Calculated properties

crystal, system, theory, remark, "EB(Hf 4f7/2) (adsorbate-free surface E_vac = 0, calibrated to one experimental line) [eV]"
"hydroxylated monoclinic HfO2(-111), with 2.3 terminal OH and 2.3 bridging OH per nm²", "surface Hf atom (bonded to 6 O, and to I of the adsorbate; 1.9 Å below the adsorbate-free surface's top heavy atom; one of 2 alike) beside the adsorbed product of the step O-H* + HfI4 → O-HfI3* + HI, coverage 0.76 per nm²", HSE06 ΔSCF on r²SCAN+rVV10 geometries, "its lab check passed, but had no case like this; its calibration, in a metal, may not carry over; the product may have lower forms; less sure for a transition metal in a compound", 21.35